r2SCAN with HSE06 band edges run on cubic ordered Ga0.875Al0.125As (F-43m), iron at an interstitial site, alloy with an ordered atomic arrangement (remark: a lower state may be missing) finished: zero-phonon line (ZPL) for hole capture at q = 0 = 1.04 eV, relaxation energy E_rel (hole capture, initial charge 0) = 0.16 eV, mean phonon energy ħω for hole capture at q = 0 = 24 meV, S (Huang–Rhys, lower bound) for h⁺ capture at q = 0 = 6.6, classical hole capture barrier (q = 0) = 1.24 eV, full width at half maximum of the emission band at 300 K for hole capture at charge 0 = 0.22 eV
DFT-HSE06 run on α-Al2O3 (R-3c), Be on Al's site, charge 0, spin 1/2, about C1 symmetry, nucleus: Al with 6 O at 1.85 to 1.96 Å, 1.9 Å from the atom with the most spin finished: ²⁷Al nuclear quadrupole coupling constant (NQCC) = -2.49 MHz, η = 0.81, site spin magnetisation (Voronoi-cell integration) = -0.005 electrons, PAW-sphere s spin population of the atom = -0.002 electrons, site-projected net spin of p character (PAW sphere) = -0.004 electrons, integrated d spin density inside the atomic PAW sphere = -0.001 electrons
LAK on r2SCAN geometries run on amorphous In-Ga-Zn oxide (In:Ga:Zn = 2:3:1), O atom (bonded to 4 In; 3.95 Å from the defect) at interstitial H (charge -1; as a hydroxyl; nearest metals Ga at 2.3 Å, Zn at 2.5 Å, In at 2.6 Å, Ga at 3.1 Å and In at 3.1 Å) (remark: such values missed their lab check; a learned potential made the glass; metals trap two of the electrons, and in HSE06 such forms are almost never as stable as charge +1; includes a lasting rearrangement of the glass; the sign means little, as η is near 1) finished: C_Q (e²qQ/h) of ¹⁷O = 3.20 MHz
ωB97X-D3(BJ) run on saddle point for the gas-phase SiF4 + CH3SH → SiF3SCH3 + HF protonolysis reaction, singlet pathway finished: interatomic distance R(Si-F) of the cleaving bond = 1.91 Å, Mayer bond index of the breaking Si···F bond = 0.61, interatomic distance R(H-S) of the cleaving bond = 1.57 Å, Mayer bond index of the breaking H···S bond = 0.57, forming Si–S bond length = 2.23 Å, MBO of the forming Si–S bond = 0.89
RPBE run on Ni at the Σ9 (114)[1-10] symmetric tilt grain boundary in fcc Rh, one solute atom per 1.23 nm² (remark: the same calculation in r2SCAN missed its lab check) finished: ΔE_seg for the most stable segregation site, bulk Rh substitutional reference (negative = attractive) = -0.21 eV
PW6B95-D3(BJ)//ωB97X-D3(BJ) run on the product complex of the gas-phase ligand exchange SnH2Cl2 + AlH3 → SnH3Cl + AlH2Cl, singlet (remark: not checked against measurements) finished: enthalpy relative to the separated reactants at 298 K = -138.5 kJ mol⁻¹
DFT-r2SCAN run on monoclinic HfO2 (P21/c), In on Hf's site next to interstitial H, net spin 0 μB at charge 0 and 1 μB at charge -1 (remark: one charge is never the lowest (negative U); one charge would lose its carrier to a band; the host also self-traps holes; such energies were too low in their lab check) finished: Eem for hole capture at q = -1 (vertical, if radiative) = 3.92 eV
PBEsol ΔSCF on r2SCAN+rVV10 geometries run on Ge(100)-(2×1):H,OH with one of each on every dimer and all OH along the same edge of the row, surface O atom (bonded to H, and to Zn of the adsorbate; 0.7 Å below the adsorbate-free surface's top heavy atom) beside reacted ZnEt2 (split into C2H6OZn (with OH from the slab, on O) and C2H5 (on Ge)), surface concentration Γ = 0.78 nm⁻² (remark: its lab check passed, but had no case like this; other products may be lower) finished: binding energy Eb of the oxygen 1s level with respect to the vacuum level of the surface without adsorbates (calibrated to one measured line) = 535.25 eV
DFT-r2SCAN run on amorphous ternary oxide containing indium and zinc in a mole ratio of 1 to 3, O atom (bonded to 3 In and 1 Zn; to 2 In and 2 Zn without the defect; 3.26 Å from the defect) at an O vacancy holding two H (charge +2; as one H on metal and a hydroxyl; the missing O was bonded to 3 In and 1 Zn; nearest metals Zn at 1.7 Å, In at 2.0 Å, In at 2.6 Å, In at 3.0 Å and In at 3.6 Å) (remark: such values missed their lab check; a learned potential made the glass; the sign means little, as η is near 1) finished: C_Q (e²qQ/h) of ¹⁷O = 3.21 MHz, quadrupole asymmetry parameter η = 0.91
rev-vdW-DF2 run on bare Ru(0001), band of the C-C stretch of CH bonded to two C and Ru (mixed with the bend of CH bonded to two C and Ru; the 2nd highest in wavenumber of 4 such; one mode per cell) at the reacting site after the step C5H5* → C5H4* + H* (earlier: Cp is adsorbed alone), 1.0 nm² cell (remark: not checked against measurements; the product may have lower forms) finished: IR intensity per cell with the field normal to the surface = 0.0 km/mol
LAK on r2SCAN geometries run on amorphous In-Ga-Zn oxide (In:Ga:Zn = 10:1:1), O atom (bonded to 3 In and 1 Zn; 3.26 Å from the defect) at an O vacancy with one H 2.6 Å away (charge -1; as H on metal; the missing O was bonded to 3 In; the metals nearest to the vacant site are In at 1.9 Å, In at 2.2 Å, In at 2.3 Å, In at 2.9 Å and Zn at 3.2 Å) (remark: such values missed their lab check; a learned potential made the glass; it may ionize in a larger cell; metals trap two of the electrons, and in HSE06 such forms are almost never as stable as charge +1) finished: C_Q (e²qQ/h) of ¹⁷O = -2.02 MHz
DFT-HSE06 run on rhombohedral BaTiO3 (R3m), Ag on Ba's site finished: maximum stable charge state = 1 e, lowest thermodynamically stable charge state = -1 e
PBE0-D3(BJ)//ωB97X-D3(BJ) run on an intermediate of the gas-phase ligand exchange MnCp2 + AlH3 → MnHCp + AlH2Cp, sextet, with both the old and the new bonds (remark: not checked against measurements; a ground state's spin is unsure) finished: enthalpy relative to the separated reactants at 298 K = -106.3 kJ mol⁻¹
PBEsol + Landauer transport run on nickel at the symmetric [-111] tilt boundary Σ7 (321) of bcc molybdenum, on Mo sites, solute coverage 5.38 atoms/nm² (remark: the same calculation in r2SCAN missed its lab check on pure metals' clean boundaries; the solute changed the boundary's structure; may not be converged) finished: added area-specific resistance vs. the undoped boundary = 0.224 fΩ m², resistance-area product = 0.962 fΩ m², R̄ = 54.3 %, area-normalised Landauer conductance, G/A = 0.5638 ×10¹⁵ S/m²
binary-encounter-Bethe (BEB) theory on G0W0 levels//ωB97X-D3(BJ) run on gaseous GaOBr, name: bromooxogallium (remark: not checked against measurements) finished: total ionisation cross section σ_ion for 12 eV electrons = 0.270 Å², total ionisation cross section σ_ion for 15 eV electrons = 1.45 Å², total ionisation cross section σ_ion for 20 eV electrons = 3.48 Å², total ionisation cross section σ_ion for 30 eV electrons = 6.00 Å², total ionisation cross section σ_ion for 50 eV electrons = 8.10 Å², total ionisation cross section σ_ion for 70 eV electrons = 8.57 Å²
RPBE//rev-vdW-DF2 run on the reaction Ni(Me-amd)2* → Ni(Me-amd)* + Me-amd* on Ni/Si-terminated NiSi(111) precovered with 2.6 H per nm², 1.54 nm² cell, Me-amd: N,N'-dimethylacetamidinate (remark: the saddle has no imaginary mode on a rigid slab) finished: forward barrier Ea,fwd, referenced to the adsorbed reactant = 0.32 eV, ETS − E(gas-phase reactant) = -1.59 eV, transition-state energy relative to that on the clean surface, both referenced to the gas phase = 0.62 eV
PBE0-D3(BJ)/SMD//B3LYP-D4 run on Si-Ge bond breaking by HF(aq) in SiGe modeled as a SiH2(GeH3)-GeH3 cluster, 1 M etchant, 6 more waters treated explicitly, associative channel (remark: this method missed its lab check) finished: G(reactant complex) − G(separated reactants) at 25 °C = 27.7 kJ mol⁻¹, ΔG‡(TS1) vs. separated reactants (Si–F formation, 25 °C) = 72.1 kJ mol⁻¹, free energy of intermediate 1 (adduct) at 25 °C with respect to the separated reactants = 68.6 kJ mol⁻¹, ΔG(IM2) relative to isolated reactants (bond cleaved, new group on central atom, T = 25 °C) = 93.6 kJ mol⁻¹, ΔG(separated reactants → product complex) at 25 °C = -5.2 kJ mol⁻¹
PBEsol on r2SCAN geometries run on cubic Ni3Si (Pm-3m), vacancy-assisted copper migration, replacing nickel, with a nickel-site vacancy as its partner (remark: not checked against measurements) finished: solute–vacancy binding energy (positive = attractive) = 0.07 eV
harmonic transition-state theory on rev-vdW-DF2 run on reaction Al(EtCp)I* → AlI* + (EtCp)* on Al-terminated NiAl(100) (remark: this method missed its lab check on barriers; an adsorbate's ring lies on the surface, and has nearly left its metal; the barrier may be far too high, as the path may not begin at the reactant's lowest pose) finished: log10(k1/s⁻¹), forward step, T = 200 °C = 8.1, log10(k1/s⁻¹), forward step, T = 300 °C = 9.2, log10(k1/s⁻¹), forward step, T = 400 °C = 10.0
ωB97X-D3(BJ) run on the transition state of the gas-phase ligand exchange IrF6 + In(CH3)3 → Ir(CH3)F5 + In(CH3)2F, quartet path, step 2 of 2 finished: In-F internuclear distance for the bond formed in going from reactants to products = 2.11 Å, Mayer bond order of the In–F bond formed in the reaction = 0.39
DFT-PBEsol run on tetragonal (P42/nmc) HfO2 doped with Sr on 3.12% of the cation sites, with compensating vacancies on 1.56% and uncompensated vacancies on 3.12% of the O sites, 0 GPa, Hf31SrO61 quasirandom supercell, single configuration (remark: not checked against measurements; the tetragonal cell is distorted, and is tetragonal only on average) finished: average ion-clamped dielectric constant ε∞ = 5.53
r2SCAN+rVV10 run on initially clean (100) surface of NbN after 5.2 N per nm² have each been replaced by 3 F, 0.78 nm² surface cell (remark: a rebuilt layer, which a real surface needn't reach; the slab may be too thin) finished: Φ = 5.93 eV, work function change upon surface modification = 2.76 eV
RPBE on rescaled r2SCAN geometries run on tetragonal ZrAl3 (I4/mmm), free-standing (001) nanofilm (thickness 3.66 nm), D0₂₃ structure, 25 atomic layers, Al-terminated on both faces with the cut 2.14 Å above the next Al/Zr layer, 300 K, current along [110] (remark: not checked against measurements) finished: ballistic-limit G/W (chemical potential shift Δμ = -0.2 eV) = 18.9 G₀/nm, ballistic-limit G/W (chemical potential shift Δμ = -0.1 eV) = 20.1 G₀/nm, ballistic-limit G/W (chemical potential shift Δμ = +0.1 eV) = 21.3 G₀/nm, ballistic-limit G/W (chemical potential shift Δμ = +0.2 eV) = 23.6 G₀/nm
PBEsol ΔSCF on r2SCAN+rVV10 geometries run on surface-hydroxylated bixbyite-structured In2O3(111) bearing 3.4 bridge-bonded OH per nm², C atom (in C2H6In; bonded to 3 H and In; C-In 2.17 Å) of the adsorbed product of the step O-H* + InMe3 → O-InMe2* + CH4, surface concentration Γ = 0.56 nm⁻² (remark: not checked against measurements; the product may have lower forms) finished: C 1s CLS (ref.: C bonded to 3 H and In in InMe3 gas) = -1.04 eV
PBEsol on HSE06 geometries run on alpha-quartz SiO2 (P3221), Ir on Si's site, charge -2, spin 1/2, about C1 symmetry, nucleus: Ir with 4 O at 1.98 to 2.05 Å, part of the defect and with the most spin (remark: transition-metal guests' couplings missed their lab check; much of the isotropic part may be the PAW potential's error; the PAW potential made test molecules' isotropic parts too large; the orbital term is left out, and may be large; the isotropic part lacks core polarization) finished: isotropic hyperfine constant a_iso of iridium-193 = -40.1 MHz
RPBE ΔSCF on r2SCAN+rVV10 geometries run on clean W(110), surface W atom (bonded to 10 W, and to Ti of the adsorbate; level with the adsorbate-free surface's top heavy atom; one of 2 alike) beside the adsorbed product of the step TiCl3* → TiCl2* + Cl* (earlier: TiCl4 dissociates at its bond to Cl), surface concentration Γ = 0.88 nm⁻² (remark: its lab check passed, but had no case like this; the product may have lower forms) finished: EB(W 4f7/2) (EF = 0, calibrated to one experimental line) = 30.88 eV, W 4f7/2 CLS relative to the substrate component = -0.51 eV
r2SCAN with HSE06 band edges + a hydrogenic model with r2SCAN's band mass run on cubic TiSrO3 (Pm-3m), substitutional gadolinium on the strontium site, at the chemical-potential limit giving the lowest formation energy, Δμ(Gd) = -2.57 eV, Δμ(Sr) = -2.26 eV (elemental references) (remark: the guest's 4f shell is frozen; not checked against measurements) finished: formation energy (charge 0, Fermi level at VBM) = -0.03 eV
optB86b-vdW on r2SCAN geometries run on orthorhombic TiSi2 (Fddd), vacancy-assisted rhodium migration, starting from Rh_Si + V_Si, lowest-energy pair with Rh moved to the Ti site, axes a < b < c, rich limits from the elemental phases or spontaneous vacancy formation, competing compounds ignored (remark: the same calculation in r2SCAN missed its lab check; diffusion in real samples may be far faster) finished: activation energy for diffusion including vacancy formation in the titanium-rich limit = 1.90 eV, activation energy for diffusion including vacancy formation in the silicon-rich limit = 2.73 eV
DFT-HSE06 run on rutile TiO2 (P42/mnm), Hg on Ti's site, net spin 1 μB at charge +1 and 0 μB at charge 0 (remark: one charge is never the lowest (negative U); depends on the cell's size; such values missed their lab check) finished: emission linewidth at 0 K for electron capture by the +1 charge state = 0.51 eV
PBE0-D3(BJ)//ωB97X-D3(BJ) run on gas-phase ligand exchange Ni(EtCp)2 + AlCl3 → Ni(EtCp)Cl + Al(EtCp)Cl2 (remark: not checked against measurements) finished: H(TS) − H(separated reactants) at 298 K for triplet step 1 of 2 = -46.0 kJ mol⁻¹
r2SCAN ΔSCF on r2SCAN+rVV10 geometries run on bare, unpassivated (10-10) GaN, C atom (bonded to H and 2 C; one of 5 alike) of intact adsorbed aniline, surface concentration Γ = 1.01 nm⁻² (remark: not checked against measurements) finished: core-level C 1s binding-energy shift relative to C bonded to H and 2 C in gaseous aniline, a mean over 5 such atoms = 0.31 eV, initial-state part of the C 1s shift (relative to C bonded to H and 2 C in gaseous aniline, a mean over 5 such atoms) = 1.68 eV, final-state (screening) part of the C 1s shift (relative to C bonded to H and 2 C in gaseous aniline, a mean over 5 such atoms) = -1.37 eV
HISS run on P on Si's site near the interface of SiO2 on Si(001) (model 3), 1.5 Å into the amorphous SiO2 from interface 2, at a site bonded to 4 O, Fermi level at the VBM of Si, against black P and Si (remark: one site in one model; not checked against measurements) finished: ΔHf (q = +1) = 2.74 eV